Computed values

La2YAg in C2/m by HSE06 => density of states N(E) averaged over approximately E$_{F}$ ± 0.4 eV 0.939 states/eV per atom